When Mg/Ti co-substituted wurtzite Al₀.₆₇Sc₀.₃₃N with cation-site fractions of 8.33% Mg and 8.33% Ti (zero external stress, random alloy modelled by one Al₂₄Sc₁₆Ti₄Mg₄N₄₈ SQS, no domain walls) is calculated with HSE (remark: not checked against measurements), the elastic stiffness C11 is 292 GPa, the elastic stiffness C12 is 151 GPa, the elastic stiffness C13 is 134 GPa, the elastic stiffness C33 is 148 GPa and the elastic stiffness C44 is 106 GPa.

We ran ωB97M-V/C-PCM//B3LYP-D4 on the breaking of the Si-N bond in a cluster model of SiCN, Si(CH₂SiH₃)(OH)₂-NHSiH₃, on reaction with OH⁻ in the aqueous phase (associative attack at 1 molar etchant, with 3 more water molecules included explicitly) (remark: this method missed its lab check; the change with temperature is unreliable; ωB97M-V's Si-N barriers are far below those from measured etch rates) and found that its base-10 logarithm of the per-bond Eyring rate in s⁻¹ at 80 °C and an etchant concentration of 1 mol L⁻¹ is 1.9.

When Σ3 (112)[11̄0] symmetric tilt grain boundary of CsCl-structured NiAl with substitutional Mg on Ni sites (solute coverage 1.24 atoms/nm²) is calculated with LAK + Landauer transport (remark: the same calculation in r2SCAN missed its lab check on pure metals' clean boundaries; may not be converged), the impurity-induced excess boundary resistance (resistance × area) is 0.040 fΩ m², the area-specific resistance is 0.346 fΩ m², the average probability of electron reflection is 26.6 % and the area-normalized Landauer conductance is 0.7676 ×10¹⁵ S/m².

When the aqueous equilibrium [Zn(H2O)6]²⁺ + CHN4⁻ ⇌ [Zn(CHN4)(H2O)5]⁺ + H2O (ligand, in any protonation state: tetrazolate) is calculated with DLPNO-CCSD(T)/CBS//B3LYP-D4 plus ωB97M-V/SMD solvation with no outer waters (remark: the same calculation in ωB97M-V/SMD missed its lab check; the method's mean absolute error on like measurements is 9.5 log units), the base-10 logarithm of the binding constant K at 25 °C is 4.7.

When the reaction Si-C + NH3 → Si-NH2 + H-C of one molecule with one Si-C bond in hydrogenated a-SiCN containing 39 atom % H (Si₃₆N₂₂C₂₈H₅₄ supercell) (for one 1.92 Å Si–C bond selected for low transition-state energy, attacked Si coordinated by 2 N and 2 C, leaving C by 1 H and 3 Si, at 93°, 102° and 146° to the breaking bond) is calculated with r2SCAN on r2SCAN+rVV10 geometries (remark: barely checked against measurements; the glass is a bond-switching model; probably about 0.2 eV too low, to judge by coupled cluster on molecules), the energy of the transition state with respect to the separated reactants (free molecule and glass) is 1.00 eV and the transition-state energy above the molecule's lowest state beside the bond is 1.26 eV.

We ran ωB97M(2)//PBE0-D3(BJ) on the gas-phase reaction RhCp(cod) + H2 → RhH(cod) + CpH (cod: 1,5-cyclooctadiene) (remark: not checked against measurements) and found that its 298 K reaction enthalpy is 240.4 kJ/mol.

When the gas-phase dissociative electron attachment e⁻ + CoCp(CO)(NH3) → CoCp(NH3)⁻ (as loosely held pieces) + CO is calculated with B2GP-PLYP-D3(BJ)//ωB97X-D3(BJ) (remark: not checked against measurements; a ground state's spin is unsure; spin-contaminated; a structure keeps a stray imaginary mode), the thermochemical threshold at 0 K is 1.06 eV.

We ran transition-state theory on r2SCAN+rVV10 on tetrakis(dimethylamido)hafnium adsorbed on a full inhibitor layer of ethanol (bound by EtOH + OH* → C2H5O* + H2O; 3.4 per nm²) on amorphous MoO₃, OH coverage 4.1 nm⁻² (native MoOx model) (lateral cell area 1.46 nm², under 10 Pa of gas) (remark: not checked against measurements; one patch of a glass that a learned potential made; with estimated vibrations) and found that its lg θ_eq for molecular adsorption at 250 °C, with no reactions considered is -0.1.

When SiH₃SiH(a) → SiH₃(a) + SiH(a) at the Si-terminated WSi₂(112) surface, tetragonal polymorph is calculated with rev-vdW-DF2 (remark: this method missed its lab check), the transition-state energy relative to the adsorbed reactant is 0.63 eV.

When a wurtzite-phase ZnO(0001) layer between two iridium (111) contacts held at the same potential (monodomain ferroelectric 8 cation layers thick, fcc Ir constrained to its in-plane lattice, abrupt interfaces) is calculated with r2SCAN+rVV10 (remark: not checked against measurements; carriers spilled into the film in r2SCAN+rVV10, so barriers and fields reflect a pinned band edge, not the interface), the film-center-to-bulk ratio of out-of-plane polarization is 103 %.

When the initial uptake of (tert-butylimido)tris(dimethylamido)tantalum with no inhibitor on bare W(110) versus amorphous SiO2 with 4.1 OH per nm² (precursor at 10 Pa) is calculated with transition-state theory on r2SCAN+rVV10 (no better than guessing on published processes) (remark: this method missed its lab check on sticking probabilities; first steps on ideal surfaces, not a film's selectivity; one patch of a glass that a learned potential made; the slab has a lower form; this approach missed its lab check on selectivity; uptake on W(110) may be too high), the log10[uptake rate on W(110) / uptake rate on SiO₂] at 150 °C is 0.0, the log10[uptake rate on W(110) / uptake rate on SiO₂] at 250 °C is 0.0 and the log10[uptake rate on W(110) / uptake rate on SiO₂] at 350 °C is 0.1.

We ran transition-state theory on rev-vdW-DF2//r2SCAN+rVV10 on HfCl4 adsorbed on a full inhibitor layer of bis(dimethylamino)dimethylsilane (bound by SiMe2(NMe2)2 + H* → SiC4H12N* + C2H7N; 1.9 per nm²), less one molecule per cell, on disordered RuO2 layer on Ru(0001), with 3.8 OH per nm² (a model of ruthenium's native oxide) (1.57 nm² cell) (remark: not checked against measurements; its electronic state is in doubt; one patch of a glass that a learned potential made; with estimated vibrations) and found that its Arrhenius activation energy for molecular desorption (250 °C) is 1.65 eV, its log10(k_des/s⁻¹) for molecular desorption at 150 °C is -0.9, its log10(k_des/s⁻¹) for molecular desorption at 250 °C is 2.8 and its log10(k_des/s⁻¹) for molecular desorption at 350 °C is 5.4.